DFT results

* orthorhombic CdSnSbP in I212121: r²SCAN+rVV10 theoretical energy band gap 0.07 eV
* rhombohedral Ba3Bi2Te2S4 in R-3m: HSE06 theoretical energy band gap 1.18 eV
* Rb2SnAs2Se6 in P-3: HSE06 theoretical energy band gap 1.27 eV
* tetragonal SrInBi2 in P4/nmm: r²SCAN+rVV10 theoretical energy band gap 0.00 eV
* rhombohedral Sr2RhZn in R3m: r2SCAN theoretical energy band gap 0.00 eV
* orthorhombic Sc4ZrN5 in Immm: r2SCAN theoretical energy band gap 0.00 eV
* La36CrW5O72 in P-1: HSE06 theoretical energy band gap 2.21 eV
* Sc2TeS2 in Immm: HSE06 theoretical energy band gap 1.52 eV
* FeIrO4 in Cmmm: HSE06 theoretical energy band gap 0.57 eV
* monoclinic Cu2HgGeSe2S2 in C2: HSE06 theoretical energy band gap 0.76 eV
* orthorhombic VFe2B4 in Immm: r2SCAN theoretical energy band gap 0.00 eV
* monoclinic BaP3 in C2/m: r2SCAN theoretical energy band gap 0.83 eV
* monoclinic ThTe2Br2 in C2/m: HSE06+D3 theoretical energy band gap 0.58 eV
* orthorhombic NdCoAl4 in Pmma: r2SCAN (remark: 4f levels left out) theoretical energy band gap 0.00 eV
* SiCCl3F3 in P21/c: HSE06 theoretical energy band gap 6.49 eV
* tetragonal Cs4RhO5 in I4: HSE06 theoretical energy band gap 2.02 eV